Calculated properties

At the DFT-PBE level, a (001) slab of CdO (cadmium monoxide) [Fm-3m] (7.2 Å thin film) shows a surface energy σ of 0.5 J m⁻². Experimentally, CdO (Fm-3m) has a mean surface energy of 0.5 J/m² (rough surface enthalpy from heat of dissolution of powder, heat of solution calorimetry). According to DFT-PBE, the TiVSi4 (010) surface [Amm2] (7.0 Å thin film) has a density of states within about 0.2 eV of the Fermi energy of 0.545 states/eV per atom.